Computed values

Task: estimate the optPBE-vdW result for Ni₅Si₂ in No. 15 (on the lattice of Pd5Si2).
Answer: density of states N(E) averaged over approximately EF ± 0.4 eV 0.883 states/eV per atom

Q: What does r2SCAN+rVV10 give for Ni₂RuTi₂Si₅ in No. 123?
A: The density of states N(E) averaged over approximately EF ± 0.4 eV is 0.451 states/eV per atom.